## FeO3Ti (Cc)
HSE06 hybrid DFT results
calculated minimum direct band gap: 2.31 eV

## LaN3Pu (P-1)
r2SCAN meta-GGA results
calculated minimum direct band gap: 0.62 eV
calculated band gap with SOC: 0.34 eV

## Co4Cs7Se8 (C2/c)
HSE06 hybrid DFT results
calculated minimum direct band gap: 1.26 eV

## C11H19NO6 (P21)
r²SCAN+rVV10 results
calculated minimum direct band gap: 5.43 eV

## Bi3Ca6P (C2/m)
r²SCAN+rVV10 results
calculated minimum direct band gap: 1.21 eV
calculated band gap with SOC: 0.86 eV

## gahnite (Al2O4Zn)
HSE06 hybrid DFT results
calculated minimum direct band gap: 5.99 eV
calculated band gap with SOC: 5.99 eV

## CaBi2O6 (P-31m)
HSE06 hybrid DFT results
calculated minimum direct band gap: 2.83 eV
calculated band gap with SOC: 2.67 eV
calculated lowest direct energy gap with spin–orbit effects: 2.87 eV

## Sr2GaOsO6 (Fm-3m)
HSE06 hybrid DFT results
calculated minimum direct band gap: 2.40 eV